{"compound": "SrAuAl₂Ge", "space_group": "I4mm, No. 107", "method": "PBEsol", "electronic density of states near the Fermi level (within about 0.2 eV) [states/eV per atom]": 0.252}
{"compound": "Fe7Ni2", "space_group": "P-31m", "method": "r2SCAN+rVV10", "electronic density of states near the Fermi level (within about 0.2 eV) [states/eV per atom]": 0.602, "spin polarisation near the Fermi level [%]": -56.86, "largest single-site spin moment (m_max) [μ_B]": 2.944}
{"compound": "L12 TiRh₃", "system": "[110]–[001] shear strain: +3.6%", "method": "LDA", "electronic density of states near the Fermi level (within about 0.2 eV) [states/eV per atom]": 0.907, "⟨vF⟩ [10⁵ m/s]": 4.112, "E_strained − E_unstrained [meV atom⁻¹]": 11.04, "shearing stress [GPa]": 7.169}
{"compound": "Ti₂Cu₂Co₂ZnAl", "space_group": "P4̄m2, No. 115", "system": "at the lattice parameters of Ti₂Ir₂Co₂ZnAl", "method": "r2SCAN+rVV10", "electronic density of states near the Fermi level (within about 0.2 eV) [states/eV per atom]": 0.900}
{"compound": "Co₂NiAl", "space_group": "P4/mmm, No. 123", "method": "HSEsol", "electronic density of states near the Fermi level (within about 0.2 eV) [states/eV per atom]": 0.255, "spin polarisation near the Fermi level [%]": 0.82, "largest single-site spin moment (m_max) [μ_B]": 1.920}
{"compound": "YPd₅Se", "space_group": "P4/mmm, No. 123", "system": "at the lattice parameters of YPd₅Te", "method": "BEEF-vdW", "electronic density of states near the Fermi level (within about 0.2 eV) [states/eV per atom]": 0.589}
{"compound": "Nb₃Si₂", "space_group": "P4/mbm, No. 127", "system": "at 10 GPa", "method": "PBEsol", "remark": "doubtful: the average over energy may be far from the value at the Fermi level itself, and can even change the other way", "electronic density of states near the Fermi level (within about 0.2 eV) [states/eV per atom]": 0.686}
{"compound": "SiAs", "space_group": "Pnnm, No. 58", "system": "at 8 GPa", "method": "HSE06", "electronic density of states near the Fermi level (within about 0.2 eV) [states/eV per atom]": 0.115}
{"compound": "AgCu₂Sn₄", "space_group": "C2/m, No. 12", "method": "optPBE-vdW", "electronic density of states near the Fermi level (within about 0.2 eV) [states/eV per atom]": 0.365}
{"compound": "TiNbCo₅Al", "space_group": "Pmm2, No. 25", "method": "r2SCAN", "remark": "doubtful: the cells may be in different spin or electronic states, so their differences needn't come from the stated change", "electronic density of states near the Fermi level (within about 0.2 eV) [states/eV per atom]": 0.728}
{"compound": "Zr4C2NO", "space_group": "R-3m", "method": "r2SCAN", "electronic density of states near the Fermi level (within about 0.2 eV) [states/eV per atom]": 0.319}
{"compound": "Mn₈Sn", "space_group": "I4/mmm, No. 139", "system": "+1% [001] uniaxial strain", "method": "optB86b-vdW", "electronic density of states near the Fermi level (within about 0.2 eV) [states/eV per atom]": 1.211}